DFT results

At the DFT-r2SCAN level, interstitial N at the coincidence interface of NiAl(110) with Ru(0001) (most stable interstitial site, one solute atom per 0.93 nm², matched at 8:15 surface cells, rotated by 30°, Ru strained by -0.2% and -2.2%) (remark: not checked against measurements; an idealized interface, with no sites tried inside the Ru) shows a segregation energy from an interstitial site in bulk NiAl (negative if bound) of -1.04 eV.
At the RPBE level, interstitial H at the Σ7 (321)[-111] symmetric tilt grain boundary in CsCl-type NiAl (area per solute atom of 0.92 nm²) (remark: not checked against measurements) shows a segregation energy from an interstitial site in bulk NiAl (negative if bound) (most stable site) of -0.47 eV.
According to RPBE, interstitial N at the NiAl(110)/Ta-terminated WC-type TaN(0001) interface (interfacial solute density of one atom per 1.51 nm², 13:20 surface cells in coincidence at 16.1°, TaN side strained by 1.5% and -0.6%) (remark: not checked against measurements; an idealized interface, with no sites tried inside the TaN) has a segregation energy from an interstitial site in bulk NiAl (negative if bound) (most stable site) of -2.65 eV.